Calculated properties

Task: estimate the r2SCAN+rVV10 result for a restructured amorphous InGaZnO₄ surface bearing OH groups following uptake of 5.2 HCl per nm² (1.16 nm² surface cell) (remark: a rebuilt layer, which a real surface needn't reach; from a provisional projection; one patch of a glass that a learned potential made).
Answer: ⟨ICOHP⟩ of H–O bonds, added H bound to 1 O -8.96 eV and mean hydrogen–oxygen bond order (ICOBI) for added hydrogen bound to 1 O 0.72